Q: What does r2SCAN give for an ordered alloy with silver at a site fraction x = 1/16 on the tungsten sublattice of W [Im-3m] (charge-neutral W15Ag cell with Pm-3m symmetry) (remark: good to about 1 Å³)?
A: The (V_alloy − V_host) per Ag atom is 1.2 Å3.